DFT results

Compound  Case  Method  Remark  Result
a free-standing (112) film of 8 cation layers cut from tetragonal (P42/nmc) ZrO2  indexed on a 3.6 × 3.6 × 5.2 Å cell, with 4 H2O taken up on each face per 37 Å² cell  r2SCAN+rVV10  not checked against measurements; it may have no barrier to the lower form; only metastable  energy relative to the bulk monoclinic (P21/c) phase and free H2O at 0 K -118.9 meV per cation; energy above the lowest structure found for this film 39 meV per cation
a free-standing (100) film of 6 cation layers cut from monoclinic (P21/c) Hf0.5Zr0.5O2  Hf and Zr in alternate planes, with 3 H2O taken up on each face per 27 Å² cell  PBEsol on r2SCAN+rVV10 geometries  not checked against measurements  energy relative to the bulk monoclinic (P21/c) phase and free H2O at 0 K -143.3 meV per cation
isolated slab with 3 metal-atom layers built from bulk P21/c HfO₂ in the (111) orientation  after adsorption of 4 H₂O per 49 Å² on each of the two surfaces  HSE06 on r2SCAN+rVV10 geometries  not checked against measurements  energy relative to the bulk monoclinic (P21/c) phase and free H2O at 0 K -39.2 meV per cation